Calculated properties

the Si_Ni substitutional defect at the coincidence interface between NiAl(110) and O-terminated SiO2(0001) (α-quartz) (solute coverage 1 atom per 1.74 nm², 15:8 coincidence cell, 30° rotation, SiO2 strained 2.9% and 0.8%) was studied in PBEsol (remark: the same calculation in r2SCAN missed its lab check; an idealized interface, with no sites tried inside the SiO2; the partner has distorted; the conductor would break within itself first; the fracture surfaces are metastable; the bare oxygen-rich face may have a lower form), where its Rice-Wang change in the work of separation per solute atom (negative if embrittling) (solute on the NiAl fracture surface) equals -0.14 eV. Within PBEsol, (Ca, Si)-codoped w-GaN with Ca on 8.33% and Si on 8.33% of cation sites ((0001) film, +2% biaxial strain, one Ga40Ca4Si4N48 SQS) (remark: the same calculation in r2SCAN+rVV10 missed its lab check) is found to have an optical permittivity perpendicular to c of 6.04 and an optical permittivity along c of 6.09. An O atom (bonded to 3 In and 1 Zn; 3.40 Å from the defect) at interstitial H (charge -1; as a hydroxyl; nearest metals In at 2.5 Å, In at 2.5 Å, In at 2.7 Å, Zn at 2.8 Å and Zn at 2.8 Å) in InGaZnO4 (amorphous, quench rate = 3 K/ps) was studied in r²SCAN (remark: such values missed their lab check; a learned potential made the glass; it may ionize in a larger cell; metals trap two of the electrons, and in HSE06 such forms are almost never as stable as charge +1; includes a lasting rearrangement of the glass), where its quadrupole coupling C_Q of ¹⁷O equals 2.04 MHz and its field-gradient asymmetry η equals 0.72. Within rev-vdW-DF2, CO on the mixed aluminum/nickel-terminated NiAl (110) surface is found to have a zero-point energy change on adsorption of 0.07 eV, a net Bader charge on the adsorbate of -0.26 e, a work function change on adsorption (one adsorbate per 0.94 nm²) of 0.10 eV and a highest harmonic wavenumber of the adsorbate of 1983 cm-1. The reaction N-[C4H8O]* + Hf(OtBu)4 → N-Hf(OtBu)3* + [C4H8O]OtBu* (Hf(OtBu)4 = tetrakis(tert-butoxo)hafnium) at a full inhibitor layer of butanal (bound by butanal → C4H8O*; 0.9 per nm²) on amorphous Si3N4 with 4.3×10¹⁴ cm⁻² NH2 and 4.3×10¹⁴ cm⁻² NH (A = 1.16 nm², P = 10 Pa) was studied in transition-state theory on optB88-vdW//r²SCAN+rVV10 (remark: not checked against measurements; a higher saddle may lie on the way; an unconfirmed saddle; crowded by its periodic images; its edge-sharing tetrahedra may be unusually reactive; one patch of a glass that a learned potential made; the slab has a lower form; with estimated vibrations), where its log10 of the rate constant of the reaction from the adsorbed state in s⁻¹ (250 °C) equals -14.2. a freestanding (111)-oriented ZrO2 thin film 8 cation layers thick, cut from the ferroelectric orthorhombic Pca2_1 phase (polar axis ∥ c, double-sided H2O adsorption at 4 per 46 Å² per face) was studied in r²SCAN+rVV10 (remark: not checked against measurements; includes the effect of the field from its faces' net charge), where its excess stress per face along the cell's 7.17 Å edge (positive if tensile) equals -2.35 N/m, its excess stress per face perpendicular to the cell's 7.17 Å edge (positive if tensile) equals -0.55 N/m and its magnitude of the shear excess stress per face along the cell's 7.17 Å edge equals 0.47 N/m. Within r²SCAN, the perfect 60° dislocation in ZnTe (F-43m) (Burgers vector 1/2⟨110⟩, line along ⟨110⟩, glide plane (111), lowest core structure found, dipole array with cores 20 Å apart) (remark: not checked against measurements) is found to have a smallest bond angle (at the Te core) of 77 degrees, a largest bond angle (at the Te core) of 145 degrees, a lowest change in an atom's Voronoi volume from the bulk (at the Te core) of -8.1 % and a highest change in an atom's Voronoi volume from the bulk (at the Te core) of 22.5 %. Within LAK on r²SCAN geometries, a Zn atom (bonded to 4 O; 3.67 Å from the defect) at interstitial H (charge -1; as H on metal; nearest metals Zn at 1.7 Å, In at 1.9 Å, Zn at 2.6 Å, Zn at 2.8 Å and Zn at 3.2 Å) in amorphous In-Zn oxide (In:Zn = 1:3) (remark: such values missed their lab check; a learned potential made the glass; usually not the lowest form at this charge) is found to have a quadrupole coupling C_Q of ⁶⁷Zn of -21.1 MHz. Within RPBE, P segregated at the Σ5 (210)[001] symmetric tilt grain boundary in fcc Rh (one impurity atom per 0.81 nm²) (remark: the same calculation in r2SCAN missed its lab check) is found to have a segregation energy from a substitutional site in bulk Rh (negative if bound) (most stable site) of -1.84 eV. Within PBEsol at r²SCAN's lattice, C on Si's site next to interstitial Cl in diamond cubic Si (Fd-3m) (charge -1, Cs but nearly C3v symmetry, local vibrational mode: the 2nd highest of 3) is found to have a harmonic wavenumber (64-site cell, one k-point) of 690 cm-1. Within CCSD(T)//PBE0-D3(BJ), the gas-phase reaction IrCp(CO)2 + NH3 → Ir(NH2)(CO)2 + CpH (remark: not checked against measurements) is found to have a reaction enthalpy at 298 K of 154.6 kJ/mol. The reaction MoOF4 → MoOF3* + F* at a full inhibitor layer of acetic acid (bound by AcOH + OH* → C2H3O2* + H2O; 5.4 per nm²), less one molecule per cell, on amorphous Al2O3 with 7.2 OH per nm² (1.11 nm² cell) was studied in r²SCAN+rVV10 (remark: one patch of a glass that a learned potential made; the reference layer relaxed to a lower form; the slab has a lower form), where its reacting Mo-O distance at the transition state equals 1.96 Å, its reacting F-Al distance at the transition state equals 1.88 Å, its reacting Mo-F distance at the transition state equals 3.22 Å and its reacting O-Al distance at the transition state equals 1.88 Å. AlBW MAB phase (relaxed using the r2SCAN functional, c the shortest axis and b the longest) was studied in LAK, where its ballistic conductance per area (across the (001) plane) equals 0.309 ×10¹⁵ S/m², its ballistic conductance per area (across the (100) plane) equals 0.432 ×10¹⁵ S/m², its ballistic conductance per area (across the (010) plane) equals 0.192 ×10¹⁵ S/m², its ballistic conductance per area (across the (110) plane) equals 0.423 ×10¹⁵ S/m², its ballistic conductance per area (across the (101) plane) equals 0.373 ×10¹⁵ S/m² and its ballistic conductance per area (across the (011) plane) equals 0.304 ×10¹⁵ S/m². Within DD-PBE0 on HSE06 geometries, a C interstitial in 3C-CSi (F-43m) (3C polytype, charge 0, spin 1, about D2d symmetry, nucleus: Si with 4 C at 1.85 to 1.89 Å, 4.37 Å from the atom with the most spin, mean of 8 alike) is found to have a net spin on the atom (in its Voronoi cell) of 0.011 electrons. Within optB88-vdW//r²SCAN+rVV10, the reaction MoF6 → MoF5* + F* on disordered RuO2 layer on Ru(0001), with 3.8 OH per nm² (a model of ruthenium's native oxide) (supercell area of 1.57 nm²) (remark: r2SCAN+rVV10 missed its lab check on barriers; a lower path may exist; a structure isn't fully relaxed; its electronic state is in doubt; one patch of a glass that a learned potential made; the saddle may be that of another motion) is found to have a transition-state energy (relative to the separated reactants) of -0.67 eV. Within optB88-vdW//rev-vdW-DF2, the reaction CH3C(O)2CHC(CH3)O* → CH3C(CH)O* + CH3C(O)O* on Ir(111) (remark: not checked against measurements) is found to have a reaction energy (each species adsorbed separately) of -1.22 eV. Within ωB97M-V//ωB97X-D3(BJ), the gas-phase reaction SnF2(NH2)⁻ → SnF2 + NH2⁻ (remark: not checked against measurements) is found to have a dissociation energy at 0 K of 3.59 eV. The reaction SiH3Me → SiCH5* + H* (SiH3Me = methylsilane) on dried amorphous SiO2, with strained, exposed Si and 1.4 free OH per nm² (1.45 nm² cell) was studied in HSE06-D3(BJ)//r²SCAN+rVV10 (remark: r2SCAN+rVV10 missed its lab check on barriers; one patch of a glass that a learned potential made; the slab has a lower form), where its activation barrier (from the adsorbed state) equals 0.41 eV and its transition-state energy (relative to the separated reactants) equals -0.12 eV. wurtzite-structure AlN with 4.17% of its cation sites occupied by Sb (stress-free, Al46Sb2N48 SQS supercell, one configuration) was studied in HSE06 (remark: this method missed its lab check), where its calculated band gap (counting any defect levels) equals 3.04 eV. A surface Ti atom (bonded to 5 N, and to F of the adsorbate; 0.1 Å below the adsorbate-free surface's top heavy atom; one of 2 alike) beside intact adsorbed BF3 on bare, unpassivated (100) TiN (at a coverage of 0.86/nm²) was studied in r²SCAN on r²SCAN+rVV10 geometries, where its Bader charge of Ti (ground state) equals 1.87 e and its Bader charge of Ti (with the core hole, counting its charge) equals 1.50 e. Bis(ethylbenzene)molybdenum adsorbed on bare Mo(110) (1.12 nm² cell) was studied in transition-state theory on r²SCAN+rVV10 (remark: a structure isn't fully relaxed; crowded by its periodic images; the adsorbed molecule has a nearly broken bond), where its Arrhenius activation energy of molecular desorption (250 °C) equals 4.24 eV, its log10 of the prefactor of molecular desorption in s⁻¹ (250 °C) equals 20.0, its log10 of the rate constant of molecular desorption in s⁻¹ (150 °C) equals -30.6, its log10 of the rate constant of molecular desorption in s⁻¹ (250 °C) equals -20.9, its log10 of the rate constant of molecular desorption in s⁻¹ (350 °C) equals -14.4 and its log10 of the rate constant of molecular desorption in s⁻¹ (450 °C) equals -9.7. [Co(C6H5N3)(H2O)5]3+ (solvent: water) (octahedral, singlet, ligand bound by 1 ring N, protonated at ring N; ligand, in any protonation state: benzotriazole) was studied in B3LYP-D4/C-PCM with no outer waters, where its O-H bond length of the most positive H equals 0.976 Å, its zero-point energy equals 631.3 kJ/mol and its coordination number of Co equals 6. the gas-phase dissociative ionization e⁻ + MoCl2(PMe3) → MoCl(PMe3)⁺ + Cl + 2 e⁻ was studied in B2GP-PLYP-D3(BJ)//ωB97X-D3(BJ) (remark: not checked against measurements), where its thermochemical threshold energy at 0 K equals 10.49 eV. the gas-phase reaction FeCp2 + H2O → FeCp(OH) + CpH was studied in r²SCAN-D4//PBE0-D3(BJ) (remark: not checked against measurements), where its reaction enthalpy at 298 K equals 166.4 kJ/mol. the gallium arsenide GaAs (F-43m) (compressed along the [100] axis, cell otherwise free to relax) was studied in HSE06 on r²SCAN geometries (remark: on a coarse k-mesh that may miss the band edges), where its band gap (at r2SCAN's highest stress) equals 0.00 eV. the gas-phase reaction YI3 + H2O → YI2(OH) + HI was studied in transition-state theory on ωB97M(2)//PBE0-D3(BJ) (remark: not checked against measurements; the saddle lies below the separated products; the reactants first form a complex; the barrier from the reactants' complex may be much higher), where its log10 of the rate per molecule in s⁻¹ under 100 Pa of the co-reactant (200 °C) equals 4.5, its log10 of the rate per molecule in s⁻¹ under 100 Pa of the co-reactant (300 °C) equals 5.0 and its log10 of the rate per molecule in s⁻¹ under 100 Pa of the co-reactant (400 °C) equals 5.2. A freestanding (111) thin film (t = 1.23 nm) of cobalt silicide CoSi2 (Fm-3m) (12 atomic layers, Si termination top and bottom, bulk-truncated d12(Si–Co) = 0.77 Å, ordered Cl adatoms (8.2 nm⁻²) on the top face only) was studied in PBEsol on rescaled r²SCAN geometries (remark: not checked against measurements), where its adsorption energy per Cl atom (against ½ Cl2, negative if bound, without zero-point energy) equals -1.82 eV. The reaction O-H* + Ru(tmm)(CO)3 → O-Ru(CO)3(tmm·H)* (Ru(tmm)(CO)3 = tricarbonyl(trimethylenemethane)ruthenium) at a full inhibitor layer of butylphosphonic acid (bound by BuPO3H2 + OH* → PC4H10O3* + H2O; 3.4 per nm²), less one molecule per cell, on amorphous TiO2 with 4.1×10¹⁴ OH/cm² (A = 1.46 nm², P = 10 Pa) was studied in transition-state theory on optB88-vdW//r²SCAN+rVV10 (remark: not checked against measurements; a higher saddle may lie on the way; a lower path may exist; from a constrained structure, not a true saddle; one patch of a glass that a learned potential made; the reference layer relaxed to a lower form; with estimated vibrations), where its log10 of the rate constant of the reaction from the adsorbed state in s⁻¹ (250 °C) equals -13.6. Within r²SCAN, Co substituting for B in zirconium boride ZrB2 (P6/mmm) is found to have a Bader charge of Co of -0.96 e, a magnetic moment of Co of 0.0 μB, a relaxation volume of 8.9 Å³ and a shortest Co-B distance of 1.94 Å. silicon-doped o-HfO2 (Pbcn), dopant content 6.25% of cation sites (-3% biaxial strain relative to the polar phase's (001) plane, lowest-energy orientation for this phase, one Hf30Si2O64 SQS cell) was studied in HSE06 on r²SCAN+rVV10 geometries (remark: not checked against measurements), where its energy relative to the polar Pca21 film equals -103.7 meV per formula unit. The hop of a host Ti atom into an adjacent Ti vacancy in titanium silicide TiSi (Pnma) (jump distance 3.19 Å, fractional displacement (-0.35, 0.5, 0.26)) was studied in r²SCAN (remark: not checked against measurements), where its energy barrier equals 3.03 eV. Within RPBE on r²SCAN+rVV10 geometries, Cr single atom on freestanding graphene with a one-hexagon pore whose 6 edge atoms are singly passivated by H (remark: not checked against measurements; assumes that the spin changes freely) is found to have a barrier to pass through the sheet from where it lands of 1.30 eV.